DFT results

Compound; Theory; Shear modulus of elasticity [GPa]; Young's modulus E [GPa]
skutterudite IrAs₃; DFT (r2SCAN); 97.3; 238